compound  space group  system  method  density of states within about 0.2 eV of the Fermi level [states/eV per atom]
Au5Ag4Al  P4/mmm  (110)-oriented surface, 6.2-Å-thick slab  r²SCAN+rVV10  0.315